Computed values

compound; case; functional; remark; vertical (+1 → 0) level relative to the valence band maximum of 4H-SiC [eV]; E_rel (q: +1 → 0, after the vertical transition) [eV]; vertical (0 → +1) level relative to the valence band maximum of 4H-SiC [eV]; E_rel (q: 0 → +1, after the vertical transition) [eV]; configuration-coordinate difference ΔQ between the +1 and 0 charge states [amu^½ Å]
Si on C's site near the interface of nitrided SiO2 on the polar faces of 4H-SiC; 3.8 Å into the 4H-SiC from interface 1, the Si face, (0001), of 4H-SiC against nitrided SiO2, at a site bonded to 4 Si; HSE; "one site in one model; this method missed its lab check"; 0.67; 0.38; -0.03; 0.32; 1.0